DFT results

CoRu<sub>2</sub>Cu (#123) by SevenNet-0 (machine-learned potential) => lowest optical phonon at the zone centre (negative if imaginary) 55.79 cm⁻¹
Cu<sub>2</sub>CdGeTe<sub>4</sub> (#82), biaxially strained by -4.5% in the (001) plane by r2SCAN meta-GGA => energy relative to the unstrained cell 25.46 meV/atom, mean in-plane stress, positive in tension -3.263 GPa
Hf<sub>4</sub>AlC<sub>2</sub>As (#187), cell parameters taken from Hf<sub>4</sub>SnC<sub>2</sub>As by r2SCAN meta-GGA => reflectance at 589 nm 45.83 %, refractive index at 589 nm 3.043, extinction coefficient at 589 nm 2.474, refractive index at 193 nm 1.970, extinction coefficient at 193 nm 1.877
MnFe<sub>14</sub>Al (#65), uniaxial strain ∥ [001]: +0.5% by DFT (PBEsol) => longest distance from Al to its first shell of neighbours 2.791 Å, mean transverse strain -0.134 %
lanthanum zirconium oxide pyrochlore, (111)-plane biaxial strain: +2.4%, cell clamped out of plane by r2SCAN meta-GGA (remark: doubtful) => hole mass (harmonic mean over directions) 0.905 m_e
Y<sub>2</sub>Au<sub>6</sub>Al (#12) by HSE06 hybrid DFT (remark: doubtful: it includes the strain energy of another functional's geometry) => formation energy -0.7 eV per atom
Ta3WSi3 (R3m) by r2SCAN meta-GGA => formation energy 0.2 eV per atom
Al4IrNiLu2 (Amm2, No. 38), biaxial ε_∥ = -1.5%, (010) plane by PBEsol+DMFT => largest lasting moment of a d shell in the paramagnet 0.038 μB, largest instantaneous moment of a d shell 0.981 μB, mass enhancement of the quasiparticles 1.024
LiSeAsS (#8), biaxially strained by +1% in the (100) plane by DFT (PBEsol) => volume 20 Å³ per atom
LaC<sub>2</sub> (lanthanum carbide) (#15) by DFT (PBEsol) => density 5.439 g/cm³, mean distance to the nearest neighbour 1.716 Å, lattice constant a 6.742 Å, lattice constant b 4.356 Å, lattice constant c 7.024 Å, β of the conventional cell 105.3 °; vs measured: LaC2 (I4/mmm): density = 5.35 g/cm³ (293 K)
Cr<sub>2</sub>Ir<sub>3</sub>Cu (#123) by DFT-LDA => density of states within about 0.2 eV of the Fermi level 0.910 states/eV per atom
Lu<sub>2</sub>ZnSi<sub>2</sub> (#71) by optPBE-vdW => density of states within about 0.2 eV of the Fermi level 0.603 states/eV per atom